Formula; Symmetry; Case; Functional; Remark; Result
Rh3LiNa2O6; C2/m, No. 12; -; DFT-PBE; -; formation energy per atom -1.14 eV per atom
(010) AgCa surface; Cmcm, No. 63; 17.1 Å film; DFT (r2SCAN); doubtful: it includes the strain energy of another functional's geometry; surface energy σ 0.59 J m⁻²
InGaScAlO6; R3; -; DFT-PBE; -; "mass per unit volume 5.416 g/cm³; average nearest-neighbor distance 1.966 Å; lattice parameter a 5.219 Å; c-axis length 13.74 Å; average bond length from Al to its 6 closest atoms 1.961 Å; average bond length from Sc to its 6 closest atoms 2.143 Å"
siderite (FeCO3); R-3c; N substituting for O, 16.7% N; DFT-PBE; doubtful; "DOS near EF (about ±0.4 eV) 0.551 states/eV per atom; spin polarisation near the Fermi level -62.39 %"